Cu$_2$BaSb$_2$ (space group I4/mmm) was studied in r²SCAN, where its spectral width of the hyperbolic region equals 0.00 eV, its C* (CIE L*C*h) equals 7, its L* colour parameter equals 76, its CIELAB a* equals -1, its colour coordinate b* equals 7 and its smallest principal plasma frequency ħω_p equals 2.74 eV.

LiSr2CuP2 (space group Pmmn) was studied in r²SCAN, where its volume per atom equals 21.4 Å^3/atom.

Within linear response in r²SCAN, Tc$_2$ThSi$_2$ (space group I4/mmm) is found to have a λ$_e$-ph of 0.76.

Within r²SCAN+rVV10, YBr$_2$ (space group I4/mmm) is found to have a ρ$_{calc}$ of 5.19 g/cm3, an energy above the convex hull of competing phases of 126 meV atom⁻¹, an energy of cohesion of 4.25 eV/atom and an electronic DOS g(E$_F$) of 0.28 per eV per atom.

Within r²SCAN, Sc2RuIn (space group Fm-3m) is found to have a heat of formation of -0.51 eV/atom.

Within r²SCAN+rVV10, NaCl3 (space group R-3m) is found to have a ρ$_{calc}$ of 1.94 g/cm3 and an energy of cohesion of 2.37 eV/atom.

PdNa$_2$Cl$_4$ (space group P4/mmm) was studied in r²SCAN+rVV10, where its lowest optical phonon frequency equals -14 1/cm and its maximum zone-center phonon frequency with LO-TO splitting equals 355 1/cm.

TaCsB$_6$O$_{12}$ (space group P$\bar{3}$1c) was studied in r²SCAN+rVV10, where its heat of formation equals -2.69 eV/atom.

Within r²SCAN, RaSrSi (space group Pnma) (gap: own, wavelength: 589, thickness: 500) is found to have a calculated optical absorption edge minus bandgap of 0.04 eV, a calculated E$_P$ at the smallest direct gap of 0.98 eV, a spread in the absorption edge across light polarizations of 0.54 eV, an optical absorption coefficient α at 589 nm of 51.14 per μm, a maximum theoretical power conversion efficiency (PCE) of a solar absorber layer 500 nm thick of 7.7 % and an index of refraction n for 589 nm light of 3.77.

RhLaSi$_2$ (space group Cmcm) was studied in anisotropic Eliashberg theory in PBEsol, where its critical temperature within the anisotropic Migdal–Eliashberg formalism equals 3.3 K. As measured, it has a superconducting temperature of 3.42 K (oC16 (CeNiSi2 type)).

Within r²SCAN, orthorhombic PaVB2 (space group Pnma) is found to have a root-mean-square band velocity at E$_F$ of 1.51 10⁵ m/s.

PdK$_2$C$_2$ (space group Immm) was studied in r²SCAN, where its heat of formation equals -0.01 eV/atom.